Computed values

According to DFT-PBEsol, the (0 0 1) facet of Ta$_5$Ru$_6$Cu in Immm, no. 71 (13.1 Å film) has a surface energy of 2.70 J/m2.

At the DFT-r2SCAN level, the (1 0 0) facet of Al$_5$P$_3$As$_2$ in C2, no. 5 (4.4 Å film) shows a surface energy of 1.36 J/m2.

At the DFT-PBEsol level, the (100) surface of Ta4FeCo in I422 (9.0 Å film) shows a surface energy of 3.22 J/m2.

At the WC level, the (10$\bar{1}$0) facet of TiNbAl in P6$_3$/mmc, no. 194 (7.9 Å film) (remark: doubtful: it includes the strain energy of another functional's geometry) shows a surface energy of 2.48 J/m2.

According to MACE-MPA-0 (machine-learned potential), the (1 1 0) facet of Zr$_2$MnRh in P4/mmm, no. 123 (11.3 Å film) has a surface energy of 1.71 J/m2.

At the SevenNet-l3i5 (machine-learned potential) level, the (0 1 0) facet of gallium(II) oxide in Immm, no. 71 (6.0 Å film) shows a surface energy of 0.32 J/m2.

According to DFT-HSE06, the (1 1 0) facet of Ag$_4$Cu in Pmmm, no. 47 (6.8 Å film) (remark: doubtful: it includes the strain energy of another functional's geometry) has a surface energy of 0.82 J/m2.

At the LAK level, the (0 1 0) facet of beta-NaFeO2-type zinc germanium dinitride (16.0 Å film) (remark: doubtful: it includes the strain energy of another functional's geometry) shows a surface energy of 1.86 J/m2.

At the PET-OMat-S (machine-learned potential) level, the (0 0 1) facet of ZrMnGe in I4/mmm, no. 139 (13.5 Å film) shows a surface energy of 1.14 J/m2.

At the DFT-PBEsol level, the (1 1 1) facet of Zr$_3$Sn in Pm$\bar{3}$m, no. 221 (7.6 Å film) shows a surface energy of 1.54 J/m2.

According to DFT-r2SCAN, the (010) surface of Mg3SeTe2 in Cc (13.3 Å film) has a surface energy of 0.44 J/m2.

At the DFT-PBEsol level, the (10$\bar{1}$0) facet of MnNi$_3$Zn$_2$ in P$\bar{3}$m1, no. 164 (3.5 Å film) shows a surface energy of 2.12 J/m2.

At the HISS level, the (0 1 0) facet of NbMo$_4$ in Fmmm, no. 69 (6.7 Å film) (remark: doubtful: it includes the strain energy of another functional's geometry) shows a surface energy of 3.42 J/m2.

According to HISS, the (11-20) surface of Ag5Al3 in R3m (5.8 Å film) (remark: doubtful: it includes the strain energy of another functional's geometry) has a surface energy of 0.92 J/m2.

At the DFT-r2SCAN level, the (1 0 0) facet of MgNiIn in Pnma, no. 62 (17.0 Å film) shows a surface energy of 1.19 J/m2.

According to optPBE-vdW, the (1 0 0) facet of CaCo$_2$As$_2$ in P4/nmm, no. 129 (6.1 Å film) (remark: doubtful: it includes the strain energy of another functional's geometry) has a surface energy of 0.99 J/m2.

At the DFT-PBEsol level, the (1 0 0) facet of LaScP in I4/mmm, no. 139 (6.3 Å film) shows a surface energy of 1.11 J/m2.

At the DFT-HSE06 level, the (100) surface of GaI2 in C2 (8.2 Å film) shows a surface energy of 0.02 J/m2.

According to r²SCAN+rVV10, the (11-20) surface of CoPtNiSi3 in R3m (7.4 Å film) (remark: doubtful: the cells may differ in a second way, such as a distortion that only some of them made, so their differences needn't come from the stated change) has a surface energy of 1.94 J/m2.

At the MS-B86bl level, the (1 0 0) facet of CaAg$_2$Ga in Pnma, no. 62 (3.9 Å film) (remark: doubtful: it includes the strain energy of another functional's geometry) shows a surface energy of 0.85 J/m2.

At the DFT-HSE06 level, the (1 0 0) facet of MnFeS$_3$ in P2$_1$/m, no. 11 (11.1 Å film) (remark: doubtful: it includes the strain energy of another functional's geometry) shows a surface energy of 0.32 J/m2.

At the DFT-PBEsol level, the (1 0 1) facet of Ca$_2$Mg$_3$La in P4/mmm, no. 123 (11.1 Å film) shows a surface energy of 0.79 J/m2.

According to DFT (LDA), the (101) surface of ZrGeO4 in I41/a (13.3 Å film) (remark: doubtful: it includes the strain energy of another functional's geometry) has a surface energy of 2.03 J/m2.

At the DFT-HSE06 level, the (001) surface of Mo4AlS8 in I-4m2 (9.7 Å film) (remark: doubtful: it includes the strain energy of another functional's geometry) shows a surface energy of 0.40 J/m2.

According to DFT-r2SCAN, the (001) surface of FeNi3P2 in C2/c (10.3 Å film) (remark: doubtful) has a surface energy of 1.40 J/m2.

According to DFT-PBEsol, the (100) surface of Li2InSbSe4 in I-4m2 (11.1 Å film) has a surface energy of 0.21 J/m2.

According to DFT-PBEsol, the (1 1 0) facet of Ta$_5$Nb$_4$Pt in P4/mmm, no. 123 (9.3 Å film) has a surface energy of 2.45 J/m2.

According to DFT-r2SCAN, the (1 0 0) facet of LaCuAuGe$_2$ in I$\bar{4}$m2, no. 119 (8.5 Å film) has a surface energy of 1.24 J/m2.

According to HSE03, the (001) surface of Hf2TaGe6 in C222 (13.8 Å film) (remark: doubtful: it includes the strain energy of another functional's geometry) has a surface energy of 1.73 J/m2.

According to DFT-HSE06, the (0 0 1) facet of Ir$_2$RhAl$_8$ in Immm, no. 71 (5.7 Å film) (remark: doubtful: it includes the strain energy of another functional's geometry) has a surface energy of 1.86 J/m2.

According to DFT-r2SCAN, the (1 1 0) facet of Ti$_2$NiAu in P4mm, no. 99 (6.7 Å film) has a surface energy of 1.69 J/m2.

At the DFT-HSE06 level, the (0 1 0) facet of Ca$_6$O$_5$F in C2/m, no. 12 (10.1 Å film) (remark: doubtful: it includes the strain energy of another functional's geometry) shows a surface energy of 1.02 J/m2.